Computed values

Task: estimate the r2SCAN result for tetragonal LaAuZnGa2 (space group No. 119).
Answer: plasma frequency 5.54 eV, rms Fermi velocity ⟨v_F²⟩^(1/2) 8.33 ×10⁵ m/s, product of resistivity and mean free path 13.9 ×10⁻¹⁶ Ω m², minimum unscreened plasma frequency 5.25 eV, largest intraband plasma frequency 6.07 eV and ρλ product along the best axis 11.5 ×10⁻¹⁶ Ω m²

Task: estimate the r2SCAN result for cubic Ho4RhCd (space group No. 216).
Answer: plasma frequency 1.61 eV, rms Fermi velocity ⟨v_F²⟩^(1/2) 1.77 ×10⁵ m/s and product of resistivity and mean free path 37.2 ×10⁻¹⁶ Ω m²

Q: What does r2SCAN give for tetragonal ordered LaNi2Ge1.5Si0.5 (space group No. 115)?
A: The plasma frequency is 4.21 eV, the rms Fermi velocity ⟨v_F²⟩^(1/2) is 4.18 ×10⁵ m/s, the product of resistivity and mean free path is 12.3 ×10⁻¹⁶ Ω m², the minimum unscreened plasma frequency is 2.90 eV, the largest intraband plasma frequency is 4.74 eV and the ρλ product along the best axis is 9.78 ×10⁻¹⁶ Ω m².

Q: What does r2SCAN give for monoclinic VMo4Al (space group No. 12)?
A: The plasma frequency is 3.57 eV, the rms Fermi velocity ⟨v_F²⟩^(1/2) is 3.28 ×10⁵ m/s, the product of resistivity and mean free path is 13.9 ×10⁻¹⁶ Ω m², the minimum unscreened plasma frequency is 3.24 eV, the largest intraband plasma frequency is 3.80 eV and the ρλ product along the best axis is 12.1 ×10⁻¹⁶ Ω m².

Q: What does r2SCAN give for hexagonal ThMgHg (space group No. 189)?
A: The plasma frequency is 1.26 eV, the rms Fermi velocity ⟨v_F²⟩^(1/2) is 2.90 ×10⁵ m/s, the product of resistivity and mean free path is 96.5 ×10⁻¹⁶ Ω m², the minimum unscreened plasma frequency is 1.19 eV, the largest intraband plasma frequency is 1.38 eV and the ρλ product along the best axis is 80.7 ×10⁻¹⁶ Ω m².

Q: What does r2SCAN give for Ba2AgAu4In3 (space group P-4m2)?
A: The plasma frequency is 4.40 eV, the rms Fermi velocity ⟨v_F²⟩^(1/2) is 6.31 ×10⁵ m/s, the product of resistivity and mean free path is 17.0 ×10⁻¹⁶ Ω m², the minimum unscreened plasma frequency is 3.68 eV, the largest intraband plasma frequency is 4.72 eV and the ρλ product along the best axis is 14.2 ×10⁻¹⁶ Ω m².

Task: estimate the r2SCAN result for SrZnSi (space group C2/m).
Answer: plasma frequency 2.05 eV, rms Fermi velocity ⟨v_F²⟩^(1/2) 5.02 ×10⁵ m/s, product of resistivity and mean free path 62.2 ×10⁻¹⁶ Ω m², minimum unscreened plasma frequency 1.81 eV, largest intraband plasma frequency 2.18 eV and ρλ product along the best axis 55.1 ×10⁻¹⁶ Ω m²

Q: What does r²SCAN+U give for rhombohedral Pu2ClF4 (space group No. 166)?
A: The plasma frequency is 0.37 eV, the rms Fermi velocity ⟨v_F²⟩^(1/2) is 0.31 ×10⁵ m/s, the product of resistivity and mean free path is 130 ×10⁻¹⁶ Ω m², the minimum unscreened plasma frequency is 0.16 eV, the largest intraband plasma frequency is 0.60 eV and the ρλ product along the best axis is 54.4 ×10⁻¹⁶ Ω m².